O vacancy with added 2 H near the interface of Al-doped HfO2/SiO2 on Si(001), 0.5 Å into the amorphous SiO2 from interface 2, the first interface of SiO2 with HfO2 by r²SCAN (remark: one site in one model; includes a wider rearrangement of the stack; not checked against measurements) -> binding energy (positive if bound) relative to 2 separate atoms of interstitial H 2.4 Å into the amorphous SiO2 (Fermi level at mid-gap of Si) -0.76 eV, binding energy (positive if bound) relative to 2 separate atoms of interstitial H 2.4 Å into the amorphous SiO2 (Fermi level at the CBM of Si) -1.52 eV